Q: What does DD-PBE0 on HSE06 geometries give for the Hᵢ–Hᵢ pair in cubic Y₂O₃ (charge -1, spin 1/2, about C3 symmetry, nucleus: Y with 6 O at 2.26 to 2.32 Å and 1 H at 2.46 Å, 2.46 Å from the atom with the most spin, mean of 3 alike) (remark: this charge is never the stable one; the isotropic part lacks core polarization)?
A: The isotropic ⁸⁹Y hyperfine coupling a is 7.92 MHz and the axial ⁸⁹Y hyperfine coupling b (A∥ = a + 2b) is -0.21 MHz.

Q: What does DD-PBE0 on HSE06 geometries give for Hf on Zr's site next to Y on Zr's site in monoclinic ZrO2 (P21/c) (charge +1, spin 1, about C1 symmetry, nucleus: Y with 7 O at 2.17 to 2.37 Å, part of the defect, 2.37 Å from the atom with the most spin) (remark: the isotropic part lacks core polarization)?
A: The isotropic ⁸⁹Y hyperfine coupling a is 2.47 MHz and the axial ⁸⁹Y hyperfine coupling b (A∥ = a + 2b) is -0.22 MHz.